According to r2SCAN+rVV10, monoclinic Hg4H5F5O4 [P21] has a rigidity modulus of 12 GPa and a Young's modulus E of 31 GPa.
According to r2SCAN meta-GGA, orthorhombic AlNiTa [Cmcm] has a formation enthalpy of -0.49 eV atom⁻¹.
According to r2SCAN meta-GGA, tetragonal AlLiC [P4/nmm] has a calculated energy band gap of 1.96 eV.
According to r2SCAN meta-GGA, monoclinic V4HfLu3O12 [P21/m] has a calculated energy band gap of 0.00 eV.